Calculated properties

formula  system  method  bond distance of the new P-Si bond in the product state [Å]
H-passivated Si(001)-(2×1) with rebonded SB step edges  reaction PH3(g) + H* → PH2* + H2(g) (exchange with a surface group; the two bonds swap partners) at a surface Si atom that is rebonded to a step, surface supercell of 4.73 nm²  r2SCAN+rVV10  2.27